Formula, Space group, System, Functional, Remark, Result
the reaction AlHF2* → AlHF* + F* on Ir(111), -, -, r²SCAN+rVV10//rev-vdW-DF2, this method puts whole depositions too far uphill; a bond is so stretched that an adsorbate may be little more than its pieces, "energy change of the surface reaction, each species adsorbed on its own 1.15 eV"
polar o-Hf₀.₅Zr₀.₅O₂ with 6.25% of the cations replaced by Ge, -, "(001) layer strained biaxially by +1%, random alloy modelled by a single Hf₁₅Zr₁₅Ge₂O₆₄ SQS, no domain walls, long axis as 1 and polarization direction as 3, fluorite taken as the nonpolar reference", r²SCAN+rVV10, not checked against measurements, elastic constant C44 82 GPa; elastic constant C55 53 GPa; elastic constant C66 95 GPa
reaction Ru(dmpd)2* + O* → Ru(dmpd)* + CH3C(CH2)CHC(CH2)(CH3)O* on Ru(10-15), -, "dmpd: 2,4-dimethylpentadienyl", optB88-vdW//rev-vdW-DF2, this method puts whole depositions too far uphill, "energy change of the surface reaction, each species adsorbed on its own -0.64 eV"
"(Ca, Sn)-codoped w-AlN with Ca on 12.5% and Sn on 12.5% of cation sites", -, "stress-free, Al₃₆Ca₆Sn₆N₄₈ SQS supercell, one configuration", r²SCAN+rVV10, -, effective coordination number (ECN) of N 3.6; average bond distance of N to its bonded neighbors 1.929 Å
Si2N2O, Cmc21, "Al on Si's site next to a vacancy of N, charge -1, spin 1/2, about C1 symmetry, nucleus: O with 2 Si at 1.62 to 1.65 Å, 1.65 Å from the atom with the most spin", HSE06, -, p-projected spin magnetization within the atom's PAW sphere 0.025 electrons
CuAl, "C2/m, monoclinic", "copper interstitial, most favourable hollow-site position identified, excluding dumbbell configurations, for the cell choice with β = 125°", RPBE + dilute-defect thermodynamics with r²SCAN vibrations, not checked against measurements, log10 of the equilibrium defect concentration per lattice site at 400 °C in the stoichiometric crystal -3.4; log10 of the equilibrium defect concentration per lattice site at 400 °C with 0.2 at.% excess Al -3.7; log10 of the equilibrium defect concentration per lattice site at 400 °C with 0.2 at.% excess Cu -3.1
bond cleavage in adsorbed SiHOH yielding SiOH* + H* on the Mo/Si termination of tetragonal MoSi₂(110), -, -, harmonic transition-state theory on optB88-vdW//rev-vdW-DF2, the same calculation in rev-vdW-DF2 missed its lab check on barriers, log10(kf/s⁻¹) at 200 °C 7.0; log10(kf/s⁻¹) at 300 °C 8.1; log10(kf/s⁻¹) at 400 °C 8.9; log10 of the reverse reaction rate per site in s⁻¹ at unit coverages and 300 °C 8.1
an interstitial O at the 180° domain wall on (010) in polar orthorhombic (Pca21) Hf0.5Zr0.5O2, -, "with the tetragonal pattern kept and the polar layers in register, cations ordered in planes that alternate along c, charge -2, defect at (0, 0, 0.5) of the non-polar parent's cell, one defect per 53 Å² of wall, wall moving with oxygen staying in its cation tetrahedron", r²SCAN+rVV10, "not checked against measurements; the defect partly reverses its neighbours; the defect changes its form as the wall passes; a layer can be half reversed, so the wall's places are only nominal; the extra O can hold its layer partly reversed; the wall slides freely from some places; uncorrected for its images' field, which can attract the wall", "overall migration barrier of the domain wall past the defect in the easier direction 0.498 eV; ΔE_barrier for the DW to pass the defect, overall, harder direction 0.555 eV"